compound; space group; system; functional; remark; result
rhombohedral Ta3W5; R32; -; EAM (force field); -; bulk modulus B 224 GPa
tetragonal CaHfIr; P4/nmm; hafnium-site titanium (TiHf), 1/8 substitution; r2SCAN-L; -; density of states within about 0.4 eV of the Fermi energy 0.900 states/eV per atom
(010)-oriented orthorhombic ordered Cd0.2Zn0.8S surface; Imm2; film thickness 9.6 Å; DFT (PBEsol); -; specific surface energy 0.51 J/m^2
monoclinic Sn2TiPtS4Te4; Cm; -; hybrid DFT (HSE06); doubtful: it includes the strain energy of another functional's geometry; formation enthalpy -0.47 eV atom⁻¹
orthorhombic RbFe2Te3; Cmcm; -; DFT-LDA; -; "density of states within about 0.4 eV of the Fermi energy 0.850 states/eV per atom; max. atomic spin moment m_s 2.262 μB"
orthorhombic Pd3Pt2Ag3; Amm2; -; HISS; -; density of states within about 0.4 eV of the Fermi energy 0.452 states/eV per atom
(100)-oriented tetragonal MgNb2Ir2 surface; P4/mbm; film thickness 3.8 Å; DFT (PBEsol); -; work function 4.35 eV
(100)-oriented monoclinic Mg5HfAu6 surface; C2/m; film thickness 7.0 Å; SG4; doubtful: it includes the strain energy of another functional's geometry; specific surface energy 1.00 J/m^2